## Mg2HfPb (space group P4/mmm, tetragonal)
hybrid DFT (HSE06) results
volume: 21.7 Å³ per atom

## CaTl2Br4 (space group C2/m, monoclinic), (100) facet, 6.1 Å thick
DFT (LDA) results
remark: doubtful: it includes the strain energy of another functional's geometry
surface energy: 0.13 J/m²

## CuH6N2Br (space group C2/c, monoclinic), N-site As, site fraction 1/12
rVV10 results
lattice constant a: 7.021 Å
lattice constant b: 12.72 Å
lattice constant c: 5.728 Å
mean distance from the doped site to its 3 nearest neighbours: 1.525 Å
change in volume per atom: 3.330 %

## ZrVO4 (space group P2/c, monoclinic), neutral Zr-on-vanadium antisite defect, relative to the pure elements, supercell of 24 atoms
DFT (r2SCAN) results
formation energy: -2.44 eV

## ordered CoGe0.5Si0.5 (space group R3, rhombohedral), Ge-site Cu (site 2 of 2), site fraction 1/8
MACE-MPA-0 (machine-learned potential) results
substitution energy: 0.46 eV

## ordered Ga0.75Al0.25P0.625Sb0.375 (space group R3m, rhombohedral)
PET-OMAD-S (machine-learned potential) results
bulk modulus: 65 GPa

## TiHfCN (space group P4/mmm, tetragonal), neutral interstitial C, relative to the pure elements, supercell of 32 atoms
MACE-MPA-0 (machine-learned potential) results
remark: doubtful
formation energy: 3.77 eV

## Ba6IrPt (space group R-3, rhombohedral), (11-20) facet, 11.4 Å thick
DFT (r2SCAN) results
surface energy: 0.47 J/m²